B replacing Si in sinoite (disilicon dinitride oxide) (charge +1, C1 symmetry, local vibrational mode: the highest of 3, in a phonon gap) was studied in DFT (r2SCAN) (remark: its lab check passed, but had no case like this), where its harmonic frequency equals 851 cm-1 and its ω_harm (defect B: ¹¹B → ¹⁰B) equals 859 cm-1.

The band of the O-H stretch of weakly hydrogen-bonded OH bonded to Ga (one mode per cell) at the reacting site before the step O-H* + SiMe3(NMe2) → O-SiMe3* + HNMe2 on amorphous InGaZnO4 with 6.9 OH per nm² (1.2 nm² cell) was studied in rev-vdW-DF2 (remark: such values missed their lab check in r2SCAN+rVV10; one small patch, and a learned potential made the glass), where its harmonic vibrational frequency equals 3661 cm-1.

C replacing As paired with a vacant B site in zinc-blende boron arsenide (charge -1, C3v symmetry, local vibrational mode: the 2nd highest of 5, mostly of atoms other than the defect's C, 2-fold degenerate, in a phonon gap) was studied in PBEsol at r2SCAN's lattice (remark: its lab check passed, but had no case like this; the ground state's spin is unsure; another spin is lower in r2SCAN), where its harmonic mode frequency ω (64-site supercell, Brillouin zone sampled at one point) equals 543 cm-1.

The band of the Si-O stretch of OH bonded to Si (mixed with the motion of the slab's own bonds; bend of OH bonded to Si; the higher in wavenumber of 2 such; one mode per cell) at the reacting site after the step O-HfI3* + H → O-HfI2* + HI (earlier: HfI4 binds at O-H and loses I as HI) on SiO2(101) (α-cristobalite, 4.9 single silanols/nm²) (1.6 nm² per periodic cell) was studied in rev-vdW-DF2 (remark: such values missed their lab check in r2SCAN+rVV10; the product may have lower forms), where its harmonic vibrational frequency equals 940 cm-1.

Al on Sn's site next to N on O's site in rutile SnO2 (space group P42/mnm) (charge +4, C1 symmetry, local vibrational mode: the 2nd highest of 6 found about its light atoms, an asymmetric O-N-O stretch) was studied in DFT (r2SCAN) (remark: its lab check passed, but had no case like this; the defect has a further local mode, which wasn't calculated), where its harmonic frequency equals 1157 cm-1, its harmonic frequency ω with nitrogen-15 substituted for the defect's nitrogen-14 atom equals 1131 cm-1 and its harmonic vibrational frequency with ¹⁸O substituted for ¹⁶O at an O site 1.27 Å from the defect N atom equals 1140 cm-1.

The band of the Si-C stretch of CH bonded to two C and Si (mixed with the motion of the slab's own bonds; one mode per cell) at the reacting site after the step Si-H* + CoCp2 → Si-C5H5* + CoH(C5H5) on H-terminated Si(100)-(2×1) (one H per dimer atom) (1.2 nm² per periodic cell) was studied in DFT (PBEsol) (remark: the product may have lower forms; less sure, as it couples to atoms that were held), where its harmonic vibrational frequency equals 443 cm-1.

The band of the symmetric N-H stretch of NH2 bonded to Hf (2 modes per cell) at the reacting site after the step N-Hf(NH2)(NEtMe)2* + NH3 → N-Hf(NH2)2(NEtMe)* + HNEtMe (earlier: Hf(NEtMe)4 binds at N-H and loses NEtMe as HNEtMe, then NH3 replaces the grafted group's NEtMe with NH2, releasing HNEtMe) on β-Si3N4(0001) with 6.0 NH2/nm² and 6.0 NH/nm² (1.5 nm² per periodic cell) was studied in r2SCAN+rVV10 (remark: such values missed their lab check in r2SCAN+rVV10; the product may have lower forms), where its intensity-weighted ⟨ν̃_harm⟩ equals 3494 cm-1, its anharmonic frequency (Morse estimate) equals 3335 cm-1 and its harmonic frequency ω of the deuterated analog (D for H) equals 2527 cm-1.

The band of the Zr-O stretch of OH bonded to Hf and Zr (mixed with the bend of OH bonded to Hf and Zr; one mode per cell) at the reacting site after the step O-H* + ZrCl4 → O-ZrCl3* + HCl on hydroxylated m-HfO2(-111) (2.3 terminal OH and 2.3 μ-OH per nm²) (1.3 nm² per periodic cell) was studied in r2SCAN+rVV10 (remark: such values missed their lab check in r2SCAN+rVV10; the product may have lower forms; less sure, as it couples to atoms that were held), where its harmonic vibrational frequency equals 599 cm-1.

Al on Hf's site next to C on O's site in HfZrO4 (space group Pc) (polar orthorhombic phase, Hf and Zr in alternate (001) planes, charge +3, at a 3-fold site of O, C1 symmetry, local vibrational mode: the 3rd highest of 3) was studied in PBEsol at r2SCAN's lattice (remark: its lab check passed, but had no case like this; may lie within the host's longitudinal optical band), where its harmonic frequency equals 787 cm-1.

Within HSE06 at r2SCAN's lattice, Si replacing La paired with Sr replacing La in hexagonal lanthana (charge 0, C1 but nearly Cs symmetry, local vibrational mode: the highest of 4, mainly a stretch of O-Si) (remark: its lab check passed, but had no case like this) is found to have a harmonic frequency of 876 cm-1.

Within PBEsol at r2SCAN's lattice, Si replacing Al paired with a native O interstitial in α-aluminum oxide (space group R-3c, no. 167) (charge +1, C1 symmetry, local vibrational mode: the 2nd highest of 2, shared by the defect's O and Si) (remark: its lab check passed, but had no case like this) is found to have a harmonic frequency of 916 cm-1.

Within DFT (PBEsol), the band of the skeletal bend at CH bonded to two C and Ru (the 3rd highest in wavenumber of 3 such; 3 modes per cell) at the reacting site after the step RuCp2 → Ru(C5H5)* + C5H5* on Ru(0001) with no preadsorbed species (1.0 nm² per periodic cell) (remark: such values missed their lab check in r2SCAN+rVV10; the product may have lower forms) is found to have an intensity-weighted ⟨ν̃_harm⟩ of 567 cm-1.

In replacing Ga paired with an interstitial F atom in wurtzite gallium(III) nitride (charge -1, Cs symmetry, local vibrational mode: the highest of 7 found about its light atoms, mostly of atoms other than the defect's F) was studied in RPBE at r2SCAN's lattice (remark: further local modes may be missing), where its harmonic frequency equals 818 cm-1.

O replacing P paired with Si replacing In in zinc-blende indium(III) phosphide (charge 0, Cs symmetry, local vibrational mode: the 7th highest of 8, in a phonon gap) was studied in DFT (r2SCAN) (remark: its lab check passed, but had no case like this), where its harmonic frequency equals 243 cm-1, its harmonic wavenumber after ¹⁶O → ¹⁸O isotopic substitution of the defect's oxygen equals 239 cm-1 and its harmonic LVM frequency ω with ³⁰Si instead of ²⁸Si as the defect Si atom equals 242 cm-1.

Within DFT (r2SCAN), substitutional N paired with substitutional Si in α-germanium (at the measured lattice, charge -1, Cs symmetry, local vibrational mode: the highest of 5, shared by the defect's N and Si) is found to have a harmonic frequency of 701 cm-1, a harmonic mode frequency ω (64-site supercell, Brillouin zone sampled at one point) of 714 cm-1, a harmonic LVM frequency ω with ³⁰Si instead of ²⁸Si as the defect Si atom of 695 cm-1 and a harmonic frequency ω with nitrogen-15 substituted for the defect's nitrogen-14 atom of 683 cm-1.

Within DFT (r2SCAN), a vacancy of O next to interstitial H in cubic Sc2O3 (space group Ia-3) (charge +1, C1 symmetry, local vibrational mode: the highest of 3) (remark: the H fills the vacancy) is found to have a harmonic frequency of 1151 cm-1 and a harmonic frequency with the defect's H replaced by D of 828 cm-1.